DFT results

r²SCAN+rVV10 run on C₁₅H₅NO₉Ru₃S (P-1, No. 2) finished: unsigned quadrupole coupling constant (QCC) of S = 13.7 MHz, highest S NQR frequency = 7.16 MHz
r²SCAN run on Cd1 Cs1 Cu1 O2 (P2/c, No. 13) finished: unsigned quadrupole coupling constant (QCC) of Cu = 53.1 MHz, highest Cu NQR frequency = 26.8 MHz, electric field gradient Vzz at Cd = -9.62 ×10²¹ V/m², asymmetry parameter of the electric field gradient at Cd = 0.01, electric field gradient Vzz at O = -2.00 ×10²¹ V/m², asymmetry parameter of the electric field gradient at O = 0.86
r²SCAN+rVV10 run on GeTaTe6 (C2/m) finished: unsigned quadrupole coupling constant (QCC) of Ta = 1134 MHz, highest Ta NQR frequency = 237 MHz
r²SCAN run on La2 N5 Ti1 V1 (Cmc2₁, No. 36) finished: unsigned quadrupole coupling constant (QCC) of V = 5.38 MHz, highest V NQR frequency = 1.07 MHz
r²SCAN+rVV10 run on Au3 Mg1 Sb4 Sr2 (P-4m2, No. 115) finished: unsigned quadrupole coupling constant (QCC) of Mg = 3.34 MHz, highest Mg NQR frequency = 1.00 MHz
r²SCAN+rVV10 run on Cs2 K1 Ta1 Te4 (I-42m, No. 121) finished: unsigned quadrupole coupling constant (QCC) of K = 3.41 MHz, highest K NQR frequency = 1.71 MHz, electric field gradient Vzz at Ta = -0.28 ×10²¹ V/m², asymmetry parameter of the electric field gradient at Ta = 0.00, unsigned quadrupole coupling constant (QCC) of Ta = 21.8 MHz, highest Ta NQR frequency = 4.67 MHz
r²SCAN run on V2ZnGa (P4/mmm) finished: unsigned quadrupole coupling constant (QCC) of Zn = 18.3 MHz, highest Zn NQR frequency = 5.49 MHz, electric field gradient Vzz at Ga = -7.37 ×10²¹ V/m², asymmetry parameter of the electric field gradient at Ga = 0.00, unsigned quadrupole coupling constant (QCC) of Ga = 30.5 MHz, highest Ga NQR frequency = 15.2 MHz
r²SCAN run on In1 Pd2 Sb1 Ti2 (I-42d, No. 122) finished: unsigned quadrupole coupling constant (QCC) of In = 14.7 MHz, highest In NQR frequency = 2.45 MHz, electric field gradient Vzz at Sb = 1.48 ×10²¹ V/m², asymmetry parameter of the electric field gradient at Sb = 0.00, unsigned quadrupole coupling constant (QCC) of Sb = 19.4 MHz, highest Sb NQR frequency = 5.81 MHz
r²SCAN+rVV10 run on B2 C6 F8 O6 Ru1 (I4/m, No. 87) finished: unsigned quadrupole coupling constant (QCC) of B = 0.0086 MHz, highest B NQR frequency = 0.0043 MHz, electric field gradient Vzz at F = 14.3 ×10²¹ V/m², asymmetry parameter of the electric field gradient at F = 0.03
r²SCAN run on Al1 Ba2 Pd2 (C2/c, No. 15) finished: unsigned quadrupole coupling constant (QCC) of Pd = 168 MHz, highest Pd NQR frequency = 49.2 MHz, electric field gradient Vzz at Al = -1.12 ×10²¹ V/m², asymmetry parameter of the electric field gradient at Al = 0.60, unsigned quadrupole coupling constant (QCC) of Al = 3.98 MHz, highest Al NQR frequency = 1.12 MHz
r²SCAN run on Al2 Ga1 Ti1 (P4/mmm, No. 123) finished: unsigned quadrupole coupling constant (QCC) of Ga = 20.3 MHz, highest Ga NQR frequency = 10.1 MHz, electric field gradient Vzz at Al = 1.99 ×10²¹ V/m², asymmetry parameter of the electric field gradient at Al = 0.54, unsigned quadrupole coupling constant (QCC) of Al = 7.05 MHz, highest Al NQR frequency = 2.01 MHz
r²SCAN run on Cr2 Mo2 V3 (C2/m, No. 12) finished: unsigned quadrupole coupling constant (QCC) of Cr = 3.95 MHz, highest Cr NQR frequency = 2.02 MHz
r²SCAN run on Ta1 Ti2 Zn1 (P4/mmm, No. 123) finished: unsigned quadrupole coupling constant (QCC) of Ta = 382 MHz, highest Ta NQR frequency = 81.9 MHz, electric field gradient Vzz at Zn = 0.70 ×10²¹ V/m², asymmetry parameter of the electric field gradient at Zn = 0.00, unsigned quadrupole coupling constant (QCC) of Zn = 2.07 MHz, highest Zn NQR frequency = 0.622 MHz
r²SCAN+rVV10 run on anti-Ruddlesden-Popper Ca₄Sb₂O (I4/mmm, No. 139) finished: unsigned quadrupole coupling constant (QCC) of O = 2.00 MHz, highest O NQR frequency = 0.601 MHz
r²SCAN run on Ca1 Co2 P2 (I4/mmm, No. 139) finished: unsigned quadrupole coupling constant (QCC) of Co = 21.7 MHz, highest Co NQR frequency = 4.65 MHz, electric field gradient Vzz at P = 5.94 ×10²¹ V/m², asymmetry parameter of the electric field gradient at P = 0.00
r²SCAN+rVV10 run on Bi1 Sb1 Sr2 Zn1 (Cmc2₁, No. 36) finished: unsigned quadrupole coupling constant (QCC) of Bi = 491 MHz, highest Bi NQR frequency = 78.2 MHz, electric field gradient Vzz at Sb = -17.8 ×10²¹ V/m², asymmetry parameter of the electric field gradient at Sb = 0.77, unsigned quadrupole coupling constant (QCC) of Sb = 234 MHz, highest Sb NQR frequency = 64.2 MHz
r²SCAN+U run on O6 Ta2 V1 (P-31m, No. 162) finished: unsigned quadrupole coupling constant (QCC) of V = 0.471 MHz, highest V NQR frequency = 0.101 MHz, electric field gradient Vzz at O = 2.26 ×10²¹ V/m², asymmetry parameter of the electric field gradient at O = 0.51, unsigned quadrupole coupling constant (QCC) of O = 1.40 MHz, highest O NQR frequency = 0.402 MHz
r²SCAN run on As2 O6 Pd1 (P-31m, No. 162) finished: unsigned quadrupole coupling constant (QCC) of O = 8.48 MHz, highest O NQR frequency = 2.47 MHz
r²SCAN run on Bi2MgO5 (Cmcm) finished: unsigned quadrupole coupling constant (QCC) of Mg = 5.38 MHz, highest Mg NQR frequency = 1.55 MHz
r²SCAN+U run on Cs2NaCoO4 (P21/m) finished: unsigned quadrupole coupling constant (QCC) of Co = 25.3 MHz, highest Co NQR frequency = 5.34 MHz
r²SCAN+U run on KLiWF6 (C2/c) finished: unsigned quadrupole coupling constant (QCC) of Li = 0.067 MHz, highest Li NQR frequency = 0.035 MHz, electric field gradient Vzz at W = -27.0 ×10²¹ V/m², asymmetry parameter of the electric field gradient at W = 0.43
r²SCAN+rVV10 run on I1 Mg1 Na1 Te1 (P3m1, No. 156) finished: unsigned quadrupole coupling constant (QCC) of I = 368 MHz, highest I NQR frequency = 110 MHz
r²SCAN+rVV10 run on Br4 Ga1 Rb1 (Pnma, No. 62) finished: unsigned quadrupole coupling constant (QCC) of Ga = 3.20 MHz, highest Ga NQR frequency = 1.76 MHz
r²SCAN run on Ca1 Co1 In6 (P4/mmm, No. 123) finished: unsigned quadrupole coupling constant (QCC) of Co = 16.5 MHz, highest Co NQR frequency = 3.53 MHz
r²SCAN run on Cr3 Hf2 Ir1 (P6₃/mmc, No. 194) finished: unsigned quadrupole coupling constant (QCC) of Cr = 4.67 MHz, highest Cr NQR frequency = 2.52 MHz
r²SCAN+rVV10 run on Al1 Na3 P4 Sr3 (P6₃mc, No. 186) finished: unsigned quadrupole coupling constant (QCC) of Sr = 27.0 MHz, highest Sr NQR frequency = 4.30 MHz, electric field gradient Vzz at Al = 0.83 ×10²¹ V/m², asymmetry parameter of the electric field gradient at Al = 0.00, unsigned quadrupole coupling constant (QCC) of Al = 2.96 MHz, highest Al NQR frequency = 0.887 MHz
r²SCAN run on Eu3AlVS7 (P63) finished: unsigned quadrupole coupling constant (QCC) of V = 2.02 MHz, highest V NQR frequency = 0.433 MHz
r²SCAN+rVV10 run on Cd2 Cl7 Cs1 K2 (I4/mmm, No. 139) finished: unsigned quadrupole coupling constant (QCC) of K = 1.58 MHz, highest K NQR frequency = 0.789 MHz, electric field gradient Vzz at Cd = -2.73 ×10²¹ V/m², asymmetry parameter of the electric field gradient at Cd = 0.00
r²SCAN run on Ba5 In2 Sb1 (I4/mcm, No. 140) finished: unsigned quadrupole coupling constant (QCC) of Sb = 41.6 MHz, highest Sb NQR frequency = 12.5 MHz
r²SCAN run on As1 Ca2 Ga3 Pt4 (P-4m2, No. 115) finished: unsigned quadrupole coupling constant (QCC) of As = 38.0 MHz, highest As NQR frequency = 19.0 MHz
r²SCAN run on Be2 Pt1 Zr2 (P4/mbm, No. 127) finished: unsigned quadrupole coupling constant (QCC) of Be = 0.114 MHz, highest Be NQR frequency = 0.060 MHz
r²SCAN run on F2 H1 Mg1 Rb1 (P4/mmm, No. 123) finished: unsigned quadrupole coupling constant (QCC) of Mg = 1.11 MHz, highest Mg NQR frequency = 0.333 MHz, electric field gradient Vzz at H = 0.46 ×10²¹ V/m², asymmetry parameter of the electric field gradient at H = 0.00, unsigned quadrupole coupling constant (QCC) of H = 0.032 MHz, highest H NQR frequency = 0.024 MHz